transition-state theory on rev-vdW-DF2//r2SCAN+rVV10 predicts that the reaction [Cl]* + Ru(EtCp)2 → EtCp* + [Cl]Ru(EtCp) (Ru(EtCp)2 = bis(ethylcyclopentadienyl)ruthenium) at a full inhibitor layer of dichlorodimethylsilane (bound by SiMe2Cl2 → SiC2H6Cl* + Cl*; 1.7 per nm²) on pristine (100) surface of TiN (1.78 nm² cell, gas at 10 Pa) (remark: not checked against measurements; no saddle was found; the products lie above the transition state; with estimated vibrations) has a log10 of the probability of reaction per gas-surface collision at 250 °C of -31.2.
r2SCAN+rVV10 gives the etch step (*Si)(*SiH)SiF2 + HF(g) + H2O(g) → (*Si)SiF3 + *SiH2 + H2O(g) (HF breaking the Si-Si chain bond, with H2O as the proton's relay; once the site has reacted with 1 HF) on Si(110), with one H on each top Si atom (1.25 nm² cell) (remark: not checked against measurements) a co-adsorption energy of the two reactant molecules (negative if bound) of -0.84 eV, an energy of reaction for infinitely separated reactants and products of -0.77 eV, an E(separated products) − E(separated reactants) at the best site found of -0.92 eV, a ΔE (separated reactants → adsorbed products) of -1.01 eV and a desorption energy E_des of the volatile product of 0.24 eV.
PBE0-D3(BJ)/SMD//B3LYP-D4 gives the aqueous cleavage of the B-O bond of B(OH)2-OPO(OH)2 (a cluster model of borophosphosilicate glass) by water (helped by H3PO4) (3 further explicit waters, etchant at 1 mol/L, associative path) (remark: this method missed its lab check) a Gibbs free energy of the reactant complex relative to the separated reactants at 25 °C of -15.1 kJ mol⁻¹, an activation free energy from the separated reactants to the first transition state (B–O bond formation) at 25 °C of 14.7 kJ mol⁻¹, a Gibbs free energy of the first intermediate (adduct) relative to the separated reactants at 25 °C of -19.8 kJ mol⁻¹, a relative free energy at 25 °C of the adduct formed as the second intermediate, with the sum of the isolated reactants set to zero of -12.5 kJ mol⁻¹, a Gibbs free energy of TS3 (B-O bond cleavage) relative to the separated reactants at 25 °C of 10.7 kJ mol⁻¹ and a G_rel of the product complex (25 °C, reference: infinitely separated reactants) of -33.8 kJ mol⁻¹.
DFT-r2SCAN gives interstitial Cl in amorphous In-Ga-Zn oxide (In:Ga:Zn = 2:1:1) (mean over sites, Fermi level at the conduction band minimum, against ½Cl2) (remark: a learned potential made the glass; not checked against measurements) a formation energy in charge state -1 of -0.88 eV.
LAK on r2SCAN geometries predicts that an In atom (bonded to 5 O; to 6 O without the defect; 2.35 Å from the defect) at an O vacancy (charge +2; the missing O was bonded to 2 In and 2 Ga; nearest metals Ga at 2.0 Å, In at 2.4 Å, In at 3.0 Å, Ga at 3.1 Å and In at 3.3 Å) in amorphous In-Ga-O with In:Ga = 1:5 (remark: such values missed their lab check, which had only other elements; a learned potential made the glass; includes a lasting rearrangement of the glass) has a C_Q (e²qQ/h) of ¹¹⁵In of 158 MHz.
r2SCAN+rVV10//rev-vdW-DF2 gives IrCl(CO)3_ads + AlH3_ads → Ir(CO)3_ads + AlH3Cl_ads over Ir(111) (remark: this method puts whole depositions too far uphill; a bond is so stretched that an adsorbate may be little more than its pieces) a reaction energy relative to isolated adsorbed species, without coadsorbate interactions of -1.24 eV.
scalar-relativistic r2SCAN predicts that the isolated neutral Cl–Cu diatomic system (lowest electronic state found, spin-unrestricted) has a Nα − Nβ at R = 1.8 Å of 0.00.
DFT-r2SCAN predicts that an O atom (bonded to 4 In; 2.91 Å from the defect) at an O vacancy holding two H (charge +2; as one H on metal and a hydroxyl; the missing O was bonded to 2 In and 1 Zn; nearest metals In at 2.0 Å, In at 2.1 Å, Zn at 2.3 Å, In at 3.2 Å and Zn at 3.3 Å) in amorphous In-Ga-Zn oxide (In:Ga:Zn = 5:1:3) (remark: not checked against measurements; a learned potential made the glass; without the cell's charged background, about 0.2 eV higher per unit of positive charge; with the core hole its sign may differ) has an initial-state oxygen 1s core-electron binding energy minus its mean value in the film without defects of 0.61 eV and an initial-state O 1s core-level binding energy shift relative to the same atom in the defect-free structure of 0.09 eV.
r2SCAN-D4/SMD//B3LYP-D4 with no outer waters predicts that the aqueous equilibrium [VOF2(H2O)3]⁺ + HF ⇌ [VOF2(HF)(H2O)2]⁺ + H2O (remark: not checked against measurements, and ωB97M-V/SMD's mean absolute error on binding constants is 8.1 log units) has a log_10 K (25 °C) of -4.4.
r2SCAN on PBEsol geometries gives the prismatic ⟨a⟩ edge dislocation in Ru in P63/mmc (Burgers vector 1/3⟨11-20⟩, line along [0001], glide plane (1-100), dipole array with cores 21 Å apart) (remark: not checked against measurements) an E_core + Eel per unit length of dislocation of 2.177 eV/Å.
PBE0-D3(BJ)//ωB97X-D3(BJ) predicts that the gas-phase dissociation Rh(SiH3)(CO)3 → Rh(CO)3 + SiH3 (remark: not checked against measurements) has a BDE(0 K) of 2.78 eV.
transition-state theory on optB88-vdW//r2SCAN+rVV10 gives the reaction O-[C4H12NSi]* + HfI4 → O-HfI3* + [C4H12NSi]I at a full inhibitor layer of bis(dimethylamino)dimethylsilane (bound by SiMe2(NMe2)2 + H* → SiC4H12N* + C2H7N; 1.7 per nm²), less one molecule per cell, on amorphous HfO2 with 6.7 OH per nm² (1.19 nm² cell, gas at 10 Pa) (remark: not checked against measurements; one patch of a glass that a learned potential made; with estimated vibrations) a log10(r_net / s⁻¹) per site at 150 °C, competing reactions neglected of -4.5, a log10(r_net / s⁻¹) per site at 250 °C, competing reactions neglected of -3.7 and a log10(r_net / s⁻¹) per site at 350 °C, competing reactions neglected of -3.4.